## W3VC4 (space group #187)
PBEsol results
formation energy from the elements: -0.23 eV/atom

## Ni6BSn2 (space group #225)
r2SCAN+rVV10 results
formation energy from the elements: -0.21 eV/atom

## Sc9Ni2Pd (space group #71)
optB88-vdW results
formation energy from the elements: -0.32 eV/atom

## CuNiCo4 (space group F-43m)
PBEsol results
formation energy from the elements: 0.29 eV/atom

## BaCaMg (space group #74)
vdW-DF2 results
formation energy from the elements: -0.10 eV/atom

## CuSnO3 (space group #62)
r2SCAN results
formation energy from the elements: -1.24 eV/atom

## Zn3Al (space group #187)
HSE06 results
formation energy from the elements: 0.05 eV/atom

## KBiF4 (space group #123)
r2SCAN results
formation energy from the elements: -2.79 eV/atom

## Ba3InO (space group Pm-3m)
r2SCAN results
formation energy from the elements: -1.42 eV/atom

## LuIn2GaN4 (space group #156)
r2SCAN results
formation energy from the elements: -0.59 eV/atom

## HfV2S3Se3 (space group #156)
r2SCAN+D3(BJ) results
formation energy from the elements: -1.17 eV/atom

## Li6PO5Cl (space group F-43m)
BLYP results
remark: doubtful: it includes the strain energy of another functional's geometry
formation energy from the elements: -2.33 eV/atom

## Sr2Au3Ga (space group #25)
LDA results
formation energy from the elements: -0.72 eV/atom

## In3Ga2AlAs6 (space group Pmm2)
r2SCAN results
formation energy from the elements: -0.43 eV/atom

## wolframite-type ScTaO4
PBEsol results
formation energy from the elements: -3.29 eV/atom

## MgCdZn2O4 (space group Amm2)
PBEsol results
formation energy from the elements: -1.60 eV/atom

## Sc2AlGaN4 (space group #12)
PET-MAD-S 1.6 (machine-learned potential) results
formation energy from the elements: -1.49 eV/atom

## Ga5Al2SbAs6 (space group #160)
LDA results
remark: doubtful: it includes the strain energy of another functional's geometry
formation energy from the elements: -0.31 eV/atom

## AgInGa4S4Se4 (space group #111)
HSE06 results
formation energy from the elements: -0.67 eV/atom

## CsRbS (space group #166)
PBEsol results
formation energy from the elements: -1.06 eV/atom

## InAlBAs3 (space group #31)
PET-OMAD-S (machine-learned potential) results
formation energy from the elements: -0.06 eV/atom

## Al2S3 (space group #9)
LDA results
formation energy from the elements: -1.20 eV/atom
measured: Al2S3 (P61): formation enthalpy -172.9 kcal/mol (298 K, combustion microbomb calorimetry)

## BaSrMg (space group #74)
MS-PBEl results
remark: doubtful: it includes the strain energy of another functional's geometry
formation energy from the elements: 0.04 eV/atom

## Ba4CuZn (space group P4/mmm)
r2SCAN+SOC results
formation energy from the elements: -0.05 eV/atom

## Ac2NTeI (space group #12)
PET-MAD-S 1.6 (machine-learned potential) results
formation energy from the elements: -1.70 eV/atom

## Zr5W (space group #12)
MACE-MPA-0 (machine-learned potential) results
formation energy from the elements: 0.08 eV/atom

## Cs2CaSe2 (space group #72)
r2SCAN results
formation energy from the elements: -1.67 eV/atom

## SrCaCl2Br2 (space group #2)
BLYP results
remark: doubtful: it includes the strain energy of another functional's geometry
formation energy from the elements: -2.38 eV/atom

## CdZn4STe4 (space group #82)
PBEsol results
formation energy from the elements: -0.45 eV/atom

## Ga5N2As3 (space group #119)
LDA results
remark: doubtful: it includes the strain energy of another functional's geometry
formation energy from the elements: -0.25 eV/atom

## SrAu2As2 (space group #139)
LDA results
remark: doubtful: it includes the strain energy of another functional's geometry
formation energy from the elements: -0.47 eV/atom

## CsCa2TaO5 (space group #71)
r2SCAN+D3(BJ)-ATM results
formation energy from the elements: -3.05 eV/atom